Computed values

When monoclinic Y5Co4Ga3 (space group Pm, no. 6) is calculated with DFT-r2SCAN, the largest atomic moment is 1.47 μB, the magnetisation is 0.01 T and the size of the spin polarisation at Fermi level is 14 %.
We ran the study of a defect (r²SCAN, against HSE06's band edges) on interstitial H in Ba2CaSnTe4 (space group Ama2) and found that its defect's formation energy in mid-gap, under the growth that favours it is 1.41 eV.
We ran r²SCAN+U, scaled to measurement on trigonal ZnBeF4 (space group P3_121, no. 152) and found that its energy of Mn²⁺'s emission from r2SCAN+U is 2.35 eV.
When a (001) slab of tetragonal Er3O3SeCl (space group P4/nmm, no. 129) is calculated with r²SCAN+rVV10 (remark: 4f levels left out), the ionization energy is 6.11 eV.
We ran DFT-r2SCAN on rhombohedral Hf3GaC2 (space group R-3m, no. 166) and found that its net moment is 0.00 μB/atom.
When hexagonal WO2 (space group P6_3/mmc, no. 194) is calculated with QSGW with the vertex, the band gap by QSGW with the vertex is 2.13 eV and the least direct gap by QSGW with the vertex is 2.68 eV.
We ran DFT-PBEsol on Zr5CTe3 (space group Cmmm) and found that its density is 6.67 g/cm³, its energy above competing phases is 183 meV/atom and its states at Fermi level is 0.50 per eV per atom.
When MgBe4Se5 (space group I-4) is calculated with DFT-HSE06, the calculated band gap is 3.64 eV.
We ran DFT-r2SCAN on a (01-12) slab of rhombohedral W3Mo3Al2 (space group R32, no. 155) and found that its surface energy is 3.13 J/m2.
When the (100) surface of Ba4P2S (space group I-42d) is calculated with DFT-r2SCAN, the adsorption energy of H2O by r2SCAN is -1.06 eV.
We ran DFT-r2SCAN on CdZnGeSiN4 (space group I-4) and found that its density is 5.98 g/cm³, its energy above competing phases is 54 meV/atom and its cohesive energy is 4.25 eV/atom.
When a (0001) slab of hexagonal KTi3Sn2Sb3 (space group P6/mmm, no. 191) is calculated with r²SCAN+rVV10, the surface energy is 0.23 J/m2.
We ran DFT-r2SCAN on hexagonal Ta2Co3Ge (space group P6_3/mmc, no. 194) and found that its bulk modulus is 220 GPa.
When Mn2RuAg (space group P4/nmm) is calculated with DFT-r2SCAN, the calculated band gap is 0.00 eV.
When Co3PtAs4Te4 (space group R3) is calculated with a learned potential, on a structure that the potential relaxed and DFT didn't, the volume by a learned potential, on a structure that it relaxed and DFT didn't is 18.36 Å³ per atom, the formation energy by a learned potential, on a structure that it relaxed and DFT didn't is -0.350 eV per atom and the energy above rivals by a learned potential, on a structure that it relaxed and DFT didn't is 35 meV per atom.
We ran DFT-r2SCAN on interstitial H (H_i) in rhombohedral ScInAl2O6 (space group R3, no. 146) and found that its binding energy of one added H atom is -2.72 eV, its volume that one added H atom takes up is 5.4 Å³ and its change of the cell's net moment with one H atom added is 1 μB.